Calculated properties

F on S's site in Cd4SeS3 in Pmn21 (site 2a at 0 0.83 0.11) was studied in HSE06, where its donor level (0/1+) above E$_{v}$ equals 2.02 eV and its donor level (0/1+) below E$_{c}$ equals 0.03 eV.